HSE06 hybrid DFT predicts that Li$_{2}$HgGeS$_{2}$Se$_{2}$ (Fmm2) has a density ρ of 4.609 g/cm3, a nearest-neighbor distance averaged over all atoms of 2.357 Å, a lattice parameter along the a axis of 7.954 Å, a b-axis length of 8.124 Å, a c-axis lattice parameter of 11.36 Å and a ⟨d$_{NN}$⟩ (Ge site, 4-fold coordination) of 2.294 Å.

r2SCAN meta-GGA predicts that Ge3Pb8C (P3m1) has a density ρ of 7.904 g/cm3, a nearest-neighbor distance averaged over all atoms of 2.651 Å, a lattice parameter along the a axis of 4.479 Å, a c-axis lattice parameter of 22.83 Å and a ⟨d$_{NN}$⟩ (Pb site, 4-fold coordination) of 2.868 Å.